| Compound | Space group | Functional | Result |
|---|---|---|---|
| orthorhombic Au1 La5 Sn2 | Pbam | r2SCAN | electrons per atom (filled shells, Sn 5s) 1.4; band centre from the Fermi level (filled shells, Sn 5s) -6.99 eV; electrons per atom (filled shells, Sn 5p) 3.0; band centre from the Fermi level (filled shells, Sn 5p) -1.63 eV |
| triclinic Cs1 Hf1 Ni1 S3 | P-1 | r2SCAN | electrons per atom (filled shells, Cs 5p) 6.0; band centre from the valence band top (filled shells, Cs 5p) -9.14 eV; electrons per atom (filled shells, Ni 3d) 8.7; band centre from the valence band top (filled shells, Ni 3d) -1.92 eV; electrons per atom (filled shells, Hf 5d) 2.7; electrons per atom (filled shells, S 3p) 4.8 |
| C12H28N2O4Pd | P-1 | r2SCAN+rVV10 | electrons per atom (filled shells, N 2p) 3.8; band centre from the valence band top (filled shells, N 2p) -5.37 eV; electrons per atom (filled shells, H 1s) 0.7; band centre from the valence band top (filled shells, H 1s) -5.06 eV; electrons per atom (filled shells, Pd 4d) 8.7; band centre from the valence band top (filled shells, Pd 4d) -1.06 eV |
| orthorhombic Ga2 Ir1 Sc1 | Cmcm | r2SCAN | electrons per atom (filled shells, Sc 3d) 1.7; band centre from the Fermi level (filled shells, Sc 3d) -2.23 eV; electrons per atom (filled shells, Ir 5d) 8.1; band centre from the Fermi level (filled shells, Ir 5d) -2.83 eV; electrons per atom (filled shells, Ga 4s) 1.1; band centre from the Fermi level (filled shells, Ga 4s) -7.03 eV |
| HfTiCr4 | F-43m | r2SCAN | electrons per atom (filled shells, Hf 5d) 3.1; band centre from the Fermi level (filled shells, Hf 5d) -1.77 eV; electrons per atom (filled shells, Ti 3d) 2.8; band centre from the Fermi level (filled shells, Ti 3d) -1.33 eV; electrons per atom (filled shells, Cr 3d) 5.2; band centre from the Fermi level (filled shells, Cr 3d) -1.67 eV |
| triclinic C10H14B2Cl4CuN2O4 | P-1 | r2SCAN+rVV10 | electrons per atom (filled shells, Cl 3p) 5.6; band centre from the valence band top (filled shells, Cl 3p) -1.78 eV |
| rhombohedral Co1 Ni3 Se6 | R3 | r2SCAN | electrons per atom (filled shells, Ni 3d) 8.6; band centre from the Fermi level (filled shells, Ni 3d) -2.47 eV; electrons per atom (filled shells, Co 3d) 7.7; band centre from the Fermi level (filled shells, Co 3d) -1.92 eV; electrons per atom (filled shells, Se 4p) 4.4; band centre from the Fermi level (filled shells, Se 4p) -3.81 eV |
| rhombohedral Cl3 F3 Mn2 Na2 | R32 | r2SCAN+U | electrons per atom (filled shells, Mn 3d) 5.2; band centre from the valence band top (filled shells, Mn 3d) -2.15 eV; electrons per atom (filled shells, Cl 3p) 5.7; band centre from the valence band top (filled shells, Cl 3p) -2.41 eV; electrons per atom (filled shells, F 2p) 5.8; band centre from the valence band top (filled shells, F 2p) -3.75 eV |
| monoclinic Ba1 In1 Ir1 | C2/m | r2SCAN | electrons per atom (filled shells, Ba 5p) 5.9; band centre from the Fermi level (filled shells, Ba 5p) -13.66 eV; electrons per atom (filled shells, Ir 5d) 8.2; band centre from the Fermi level (filled shells, Ir 5d) -2.43 eV; electrons per atom (filled shells, In 5s) 1.5; band centre from the Fermi level (filled shells, In 5s) -5.35 eV |
| Cs3Ca2PuCl9 | P-3m1 | r2SCAN+U | electrons per atom (filled shells, Cl 3p) 5.7; band centre from the valence band top (filled shells, Cl 3p) -5.80 eV |
| Sc2Mg3Ag4 | P-3m1 | r2SCAN | electrons per atom (filled shells, Sc 3d) 2.0; band centre from the Fermi level (filled shells, Sc 3d) -1.62 eV; electrons per atom (filled shells, Ag 4d) 9.8; band centre from the Fermi level (filled shells, Ag 4d) -5.30 eV |
| orthorhombic Al10 Hf1 Ru2 | Cmcm | r2SCAN | electrons per atom (filled shells, Hf 5d) 3.1; band centre from the Fermi level (filled shells, Hf 5d) -2.35 eV; electrons per atom (filled shells, Ru 4d) 7.7; band centre from the Fermi level (filled shells, Ru 4d) -3.03 eV; electrons per atom (filled shells, Al 3p) 2.1; band centre from the Fermi level (filled shells, Al 3p) -4.23 eV |
| triclinic C7H19CoN12 | P-1 | r2SCAN+rVV10 | electrons per atom (filled shells, Co 3d) 7.4; band centre from the valence band top (filled shells, Co 3d) -1.28 eV; electrons per atom (filled shells, C 2p) 3.0; band centre from the valence band top (filled shells, C 2p) -5.46 eV; electrons per atom (filled shells, N 2p) 3.3; band centre from the valence band top (filled shells, N 2p) -5.11 eV |
| monoclinic Co1 Cr2 Li2 O6 | C2/m | r2SCAN+U | electrons per atom (filled shells, Co 3d) 7.2; band centre from the Fermi level (filled shells, Co 3d) -2.49 eV; electrons per atom (filled shells, Cr 3d) 4.0; band centre from the Fermi level (filled shells, Cr 3d) -2.87 eV; electrons per atom (filled shells, O 2p) 5.0; band centre from the Fermi level (filled shells, O 2p) -3.72 eV |
| Ba3Pd4As4 | C2/m | r2SCAN | electrons per atom (filled shells, Ba 5p) 6.0; band centre from the Fermi level (filled shells, Ba 5p) -13.34 eV; electrons per atom (filled shells, Pd 4d) 9.4; band centre from the Fermi level (filled shells, Pd 4d) -2.97 eV; electrons per atom (filled shells, As 4s) 1.7; band centre from the Fermi level (filled shells, As 4s) -10.94 eV |
| Fr2AgBr4 | I4/mmm | r2SCAN+rVV10 | electrons per atom (filled shells, Ag 4d) 9.6; band centre from the Fermi level (filled shells, Ag 4d) -3.56 eV; electrons per atom (filled shells, Br 4p) 5.6; band centre from the Fermi level (filled shells, Br 4p) -1.74 eV |
| triclinic C17H14ClN3O4S | P-1 | r2SCAN+rVV10 | electrons per atom (filled shells, N 2p) 3.0; band centre from the valence band top (filled shells, N 2p) -5.59 eV; electrons per atom (filled shells, S 3p) 3.8; band centre from the valence band top (filled shells, S 3p) -3.37 eV; electrons per atom (filled shells, Cl 3p) 5.1; band centre from the valence band top (filled shells, Cl 3p) -3.10 eV |
| tetragonal Ga1 Pt5 Zr1 | P4/mmm | r2SCAN | electrons per atom (filled shells, Zr 4d) 2.9; band centre from the Fermi level (filled shells, Zr 4d) -3.53 eV; electrons per atom (filled shells, Pt 5d) 9.0; band centre from the Fermi level (filled shells, Pt 5d) -3.26 eV; electrons per atom (filled shells, Ga 4s) 1.2; band centre from the Fermi level (filled shells, Ga 4s) -7.45 eV |
| Y2HfFe9 | R-3m | r2SCAN | electrons per atom (filled shells, Y 4d) 2.4; band centre from the Fermi level (filled shells, Y 4d) -1.88 eV; electrons per atom (filled shells, Hf 5d) 3.0; band centre from the Fermi level (filled shells, Hf 5d) -2.29 eV; electrons per atom (filled shells, Fe 3d) 6.8; band centre from the Fermi level (filled shells, Fe 3d) -2.33 eV |
| monoclinic C8H6Br2O2 | P21/c | r2SCAN+rVV10 | electrons per atom (filled shells, C 2p) 2.7; band centre from the valence band top (filled shells, C 2p) -4.56 eV; electrons per atom (filled shells, H 1s) 0.6; band centre from the valence band top (filled shells, H 1s) -5.72 eV; electrons per atom (filled shells, O 2p) 4.7; band centre from the valence band top (filled shells, O 2p) -3.99 eV |
| tetragonal Ga4 Ge2 Rh1 Sr1 | P4/mmm | r2SCAN | electrons per atom (filled shells, Ge 4s) 1.4; band centre from the Fermi level (filled shells, Ge 4s) -8.90 eV; electrons per atom (filled shells, Ge 4p) 3.1; band centre from the Fermi level (filled shells, Ge 4p) -3.48 eV |
| tetragonal La2 Rh2 Sb1 | P4/mbm | r2SCAN | electrons per atom (filled shells, Sb 5s) 1.5; band centre from the Fermi level (filled shells, Sb 5s) -9.57 eV; electrons per atom (filled shells, Sb 5p) 3.5; band centre from the Fermi level (filled shells, Sb 5p) -3.01 eV |
| tetragonal Ag6 Ba1 Zn2 | P4/mmm | r2SCAN | electrons per atom (filled shells, Ba 5p) 6.0; band centre from the Fermi level (filled shells, Ba 5p) -13.71 eV; electrons per atom (filled shells, Ag 4d) 9.9; band centre from the Fermi level (filled shells, Ag 4d) -4.83 eV; electrons per atom (filled shells, Zn 3d) 10; band centre from the Fermi level (filled shells, Zn 3d) -7.41 eV |
| tetragonal Ag1 Ba1 Cu1 | I-4m2 | r2SCAN | electrons per atom (filled shells, Ba 5p) 6.0; band centre from the Fermi level (filled shells, Ba 5p) -14.09 eV; electrons per atom (filled shells, Cu 3d) 9.9; band centre from the Fermi level (filled shells, Cu 3d) -2.70 eV; electrons per atom (filled shells, Ag 4d) 9.9; band centre from the Fermi level (filled shells, Ag 4d) -5.12 eV |
| cubic Au1 Mg7 | Fm-3m | r2SCAN | electrons per atom (filled shells, Au 5d) 9.8; band centre from the Fermi level (filled shells, Au 5d) -4.80 eV |
| orthorhombic Ag5 Ba2 In5 | Pmmm | r2SCAN | electrons per atom (filled shells, Ba 5p) 6.0; band centre from the Fermi level (filled shells, Ba 5p) -14.04 eV; electrons per atom (filled shells, Ag 4d) 9.8; band centre from the Fermi level (filled shells, Ag 4d) -4.99 eV; electrons per atom (filled shells, In 5s) 1.4; band centre from the Fermi level (filled shells, In 5s) -5.53 eV |
| orthorhombic As1 Te1 Zr1 | Immm | r2SCAN | electrons per atom (filled shells, Zr 4d) 3.0; band centre from the Fermi level (filled shells, Zr 4d) -2.44 eV; electrons per atom (filled shells, As 4s) 1.7; band centre from the Fermi level (filled shells, As 4s) -10.55 eV; electrons per atom (filled shells, As 4p) 3.5; band centre from the Fermi level (filled shells, As 4p) -2.89 eV |
| monoclinic Bi1 La3 O1 P1 | P21/m | r2SCAN+rVV10 | electrons per atom (filled shells, Bi 6p) 3.8; band centre from the Fermi level (filled shells, Bi 6p) -2.04 eV; electrons per atom (filled shells, P 3p) 3.8; band centre from the Fermi level (filled shells, P 3p) -2.69 eV; electrons per atom (filled shells, O 2p) 4.7; band centre from the Fermi level (filled shells, O 2p) -5.07 eV |
| monoclinic LaZnB5O10 (lanthanum zinc pentaborate) | P21/c | r2SCAN | electrons per atom (filled shells, La 5d) 1.1; band centre from the valence band top (filled shells, La 5d) -2.85 eV; electrons per atom (filled shells, La 4f) 0.2; band centre from the valence band top (filled shells, La 4f) -1.88 eV; electrons per atom (filled shells, Zn 3d) 10; band centre from the valence band top (filled shells, Zn 3d) -4.02 eV |
| orthorhombic B2 Rh5 Sn1 | Immm | r2SCAN | electrons per atom (filled shells, Rh 4d) 8.2; band centre from the Fermi level (filled shells, Rh 4d) -2.85 eV; electrons per atom (filled shells, Sn 5s) 1.3; band centre from the Fermi level (filled shells, Sn 5s) -8.24 eV; electrons per atom (filled shells, Sn 5p) 2.5; band centre from the Fermi level (filled shells, Sn 5p) -3.99 eV |
| Mg5O4(OH)2 | P-3m1 | r2SCAN+rVV10 | electrons per atom (filled shells, O 2p) 5.5; band centre from the valence band top (filled shells, O 2p) -2.00 eV; electrons per atom (filled shells, H 1s) 0.3; band centre from the valence band top (filled shells, H 1s) -6.23 eV |
| Ag3ReBr2Cl6 | C2/m | r2SCAN+rVV10 | electrons per atom (filled shells, Ag 4d) 9.8; band centre from the Fermi level (filled shells, Ag 4d) -2.73 eV; electrons per atom (filled shells, Re 5d) 5.0; band centre from the Fermi level (filled shells, Re 5d) -3.65 eV; electrons per atom (filled shells, Br 4p) 5.5; band centre from the Fermi level (filled shells, Br 4p) -2.50 eV |